When Pb at the Hf position (PbHf) in hafnon (hafnium silicate) is calculated with DD-RSH-CAM (remark: this charge state isn't settled), the distance from the Pb atom to its nearest neighbour, O (charge +2) is 2.07 Å, the displacement of the Pb atom from the lattice site (charge +2) is 0.27 Å, the distance from the Pb atom to its nearest neighbour, O (charge +1) is 2.08 Å, the displacement of the Pb atom from the lattice site (charge +1) is 0.14 Å, the distance from the Pb atom to its nearest neighbour, O (charge 0) is 2.16 Å and the displacement of the Pb atom from the lattice site (charge 0) is 0.00 Å.